First-principles data

With optB88-vdW, we obtain for Au2 Co2 Mn2 N1 Ni2 (Fmmm) (remark: doubtful: it includes the strain energy of another functional's geometry) an alloy formation enthalpy from the I4/mmm parent compounds Mn₂Ni₄Au₂N and Mn₂Co₄Au₂N of 8.638 meV per atom.